H-covered (000-1) surface of 4H-SiC, reaction SiH2(g) + H* → SiH3* (insertion in a surface bond) at a surface C atom, lateral cell area of 0.98 nm²
functional: rev-vdW-DF2//r2SCAN+rVV10
remark: not checked against measurements; a structure isn't fully relaxed
adsorption energy before reaction (negative if bound): -0.48 eV
reaction energy (from the separated reactants to the product): -2.75 eV

zinc and titanium co-doped GaN, hexagonal BN-like polymorph with planarity enforced, 16.7% and 16.7% of cation sites respectively, relaxed lattice parameters and positions (zero stress), one Ga32Zn8Ti8N48 SQS, no configurational averaging
functional: r2SCAN meta-GGA
remark: not checked against measurements
energy relative to the wurtzite phase: 314.4 meV per formula unit

the reaction Al(CH3)2Cl2* → Al(CH3)Cl2* + CH3* on Al/Sc-terminated Al3Sc(111)
functional: rev-vdW-DF2
remark: this method missed its lab check; a lower path, on which other bonds change too, may exist; only an estimate, as no saddle converged
activation barrier from the adsorbed reactant: 0.85 eV

fluorinated (110)-oriented rutile SnO2 with a surface fluorine concentration of 9.3 atoms nm⁻², reaction Sn* + 4 F* + 2 Hhfac(g) → Sn vacancy + SnF2(hfac)2(g) + 2 HF(g) at a top Sn atom (originally bonded to 5 O and 1 F), A = 1.29 nm² per surface cell
functional: HSE06-D3(BJ)//r2SCAN+rVV10
remark: r2SCAN+rVV10 missed its lab check on which materials etch; sensitive to the slab's thickness
overall reaction energy per atom removed: 5.06 eV

isolated neutral Cl–Bi atom pair, lowest-energy state found, classical scattering from the repulsive branch, as a function of c.m. collision energy
functional: scalar-relativistic r2SCAN
remark: not checked against measurements
momentum-transfer cross section (at 100 eV): 4.84 Å²
momentum-transfer cross section (at 300 eV): 2.93 Å²
momentum-transfer cross section (at 1000 eV): 1.55 Å²
momentum-transfer cross section (at 3000 eV): 0.787 Å²

CH3OH* → CH3O* + H* on Ir(211)
functional: RPBE//rev-vdW-DF2
activation barrier from the adsorbed reactant: 0.58 eV
energy of the transition state relative to the gas-phase reactant: 0.31 eV

InGaZnO4 (space group P2/m, no. 10), N atom occupying an O lattice site, Ga and Zn ordered in rows, charge +1, spin 1, on the O site with 2 Ga and 2 Zn at a mean 1.99 Å, about Cs symmetry, nucleus: In with 6 O at 2.15 to 2.25 Å, 3.12 Å from the atom with the most spin
functional: HSE06 hybrid DFT
remark: this charge is never the stable one; the isotropic part lacks core polarization
isotropic ¹¹⁵In hyperfine coupling a: -23.5 MHz
axial ¹¹⁵In hyperfine coupling b (A∥ = a + 2b): -0.16 MHz

pristine Ru(0001), reaction [C5H6O2]H* + Hf(OtBu)4 → [C5H6O2]Hf(OtBu)3* + tBuOH (Hf(OtBu)4 = tetrakis(tert-butoxo)hafnium) at a full inhibitor layer of acetylacetone (enol) (bound by Hacac → C5H7O2* + ½ H2; 2.5 per nm²), less one molecule per cell,, slab cell with a surface area of 1.57 nm²
functional: optB88-vdW//r2SCAN+rVV10
remark: not checked against measurements
reaction energy (from the separated reactants to the adsorbed products): -0.97 eV

amorphous Ga-Zn mixed oxide with a molar Ga-to-Zn ratio of 1:2, O atom (bonded to 2 Ga and 2 Zn; 3.36 Å from the defect) at an O vacancy holding two H (charge 0; as two H on metals; the missing O was bonded to 1 Ga and 3 Zn; nearest metals Zn at 1.6 Å, Ga at 1.9 Å, Zn at 1.9 Å, Zn at 3.0 Å and Zn at 3.2 Å)
functional: r2SCAN meta-GGA
remark: such values missed their lab check; a learned potential made the glass
quadrupole coupling C_Q of ¹⁷O: 3.57 MHz
field-gradient asymmetry η: 0.37

the aqueous cleavage of the Si-Cl bond of Si(SiH3)3-Cl (a cluster model of silicon after a halogen's etch) by HF, 3 further explicit waters, etchant at 1 mol/L, associative path
functional: PBE0-D3(BJ)/SMD//B3LYP-D4
remark: this method missed its lab check; rough, as its top isn't a saddle; a lower path may exist
Gibbs energy barrier at 25 °C (largest rise from the reactants or any minimum reached first): 69.2 kJ/mol
log10 of the Eyring rate per bond in s⁻¹ (25 °C, 1 mol/L of etchant): 0.7

PtSi (space group Pnma, no. 62), freestanding [001]-oriented nanowire, 0.62 nm in diameter,, 12-atom Pt6Si6 repeat unit
functional: PBEsol on rescaled r2SCAN geometries
remark: not checked against measurements; partly reconstructed from the ideal cut
excess energy over the bulk crystal (0 K): 1.101 eV/atom
excess energy per nominal surface area (0 K): 1.83 J/m²

gas-phase reaction FeBr2(CO)⁻ → FeBr2⁻ + CO
functional: ωB97M-V//ωB97X-D3(BJ)
remark: not checked against measurements
dissociation energy at 0 K: 0.67 eV

H-terminated Si(001)-(2×1), reaction Ga(CH3)3(g) + H* → Ga(CH3)2* + CH4(g) (exchange with a surface group; the two bonds swap partners) at a surface Si atom, lateral cell size 2.36 nm²
functional: HSE06-D3(BJ)//r2SCAN+rVV10 with a ωB97M-V cluster correction
remark: not checked against measurements
activation barrier (from the adsorbed state): 1.36 eV
transition-state energy (relative to the separated reactants): 0.87 eV
reverse barrier (from the adsorbed products): 1.97 eV
overall barrier (largest rise from any state to a later one, desorption included): 1.36 eV

3-atom Al cluster on bare distorted cubic TaN(100), putative global minimum, unreacted with the surface
functional: DFT (PBEsol)
remark: the same calculation in r2SCAN+rVV10 missed its lab check; a soft, vacancy-free slab, unlike the real crystal
binding energy per atom against isolated adatoms (positive if bound): 0.25 eV
energy to detach one atom as an isolated adatom: 0.28 eV
energy per atom relative to the bulk metal: 0.20 eV
binding energy per atom against free atoms (positive if bound): 3.61 eV

+2 charge state of the peroxide created when holes self-trap in amorphous 2:1:2 In-Ga-Zn oxide, on atoms within a few Å of an O site at the top of the valence band, originally bonded to Zn at 1.91 Å, Zn at 1.95 Å, In at 2.04 Å, Zn at 2.22 Å
functional: DD-PBE0
remark: a learned potential made the glass; not checked against measurements, and a related check on crystals missed; one site in one model
transition level below conduction band (+2/0): 2.12 eV
transition level above valence band (+2/0): 1.10 eV

gas-phase dissociative ionization e⁻ + Ni(C2Me2)(CO)2 → Ni(CO)2⁺ + MeC≡CMe + 2 e⁻, C2Me2: 2-butyne
functional: B2GP-PLYP-D3(BJ)//ωB97X-D3(BJ)
remark: not checked against measurements
thermochemical threshold energy at 0 K: 10.68 eV

TaRuP (space group Pnma, no. 62), r2SCAN-relaxed structure, b < a < c
functional: r2SCAN meta-GGA
ballistic conductance per area (across the (001) plane): 0.136 ×10¹⁵ S/m²
ballistic conductance per area (across the (100) plane): 0.196 ×10¹⁵ S/m²
ballistic conductance per area (across the (010) plane): 0.210 ×10¹⁵ S/m²
ballistic conductance per area (across the (110) plane): 0.211 ×10¹⁵ S/m²
ballistic conductance per area (across the (101) plane): 0.178 ×10¹⁵ S/m²
ballistic conductance per area (across the (011) plane): 0.201 ×10¹⁵ S/m²

InAl7N8 (space group Cm, no. 8), Sb atom occupying an Al lattice site, ordered compound, not a random alloy, Wyckoff site 2a, 4 × N at d_avg = 1.91 Å
functional: HSE06 hybrid DFT
remark: the host's gap may be too narrow
transition level above valence band (0/-1): 4.43 eV
transition level below conduction band (0/-1): 0.12 eV

MoSi2 (space group I4/mmm, no. 139), (101) surface, outer planes as cut: Si/Mo/Si/Si at depths of 0.0/1.0/2.0/3.0 Å, axes: 3.2 × 3.2 × 7.9 Å
functional: r2SCAN+rVV10//rev-vdW-DF2
remark: not checked against measurements
surface energy: 2.60 J/m²

quartz (SiO2) (space group P3221, no. 154), N atom occupying an O lattice site neighboring a B atom occupying a Si lattice site, charge state 0, total spin 1, approximate point group C1
functional: r2SCAN on HSE06 geometries
remark: such values missed their lab check; the ground state is unsure; HSE06, which gave the structure, may spread the hole too far; not corrected for spin contamination
zero-field splitting D (spin-spin part only): 48650 MHz
size of the zero-field splitting E (spin-spin part only): 172 MHz

bare CoSi2(111), ending in a Si-Co-Si trilayer, C atom (bonded to 3 H and Si; one of 3 alike) of intact adsorbed SiMe3(NMe2), coverage 0.91 per nm²
functional: r2SCAN ΔSCF on r2SCAN+rVV10 geometries
remark: not checked against measurements
initial-state part of the C 1s shift (relative to C bonded to 3 H and Si in gaseous SiMe3(NMe2), after adding the adsorbate-free surface's work function): 1.57 eV

bare Mo(110), C atom (in CO; bonded to O, and to 3 Mo of the surface; one of 2 alike) of the adsorbed product of the step Co(C5H5)(CO)* → Co(C5H5)* + CO* (earlier: CoCp(CO)2 dissociates at its bond to CO), coverage 0.89 per nm²
functional: PBEsol ΔSCF on r2SCAN+rVV10 geometries
remark: not checked against measurements; the product may have lower forms
core-level C 1s binding-energy shift (relative to C bonded to O and Co in gaseous CoCp(CO)2, after adding the adsorbate-free surface's work function): -3.37 eV

YCuSi (space group P63/mmc, no. 194), geometry optimized at the r²SCAN level
functional: LAK
ballistic conductance per area (across the (0001) plane): 0.196 ×10¹⁵ S/m²
ballistic conductance per area (across the (10-10) plane): 0.288 ×10¹⁵ S/m²
ballistic conductance per area (across the (11-20) plane): 0.292 ×10¹⁵ S/m²
ballistic conductance per area (across the (10-11) plane): 0.275 ×10¹⁵ S/m²

freestanding (-111)-oriented monoclinic Hf0.5Zr0.5O2 (P21/c) thin film with a thickness of 3 cation layers, bare, with alternating planes of hafnium and zirconium
functional: r2SCAN on r2SCAN+rVV10 geometries
remark: not checked against measurements
surface energy (mean of both faces): 1.20 J/m²
energy relative to the bulk monoclinic (P21/c) phase: 548.4 meV per cation
magnitude of the difference between its faces' vacuum levels: 0.01 eV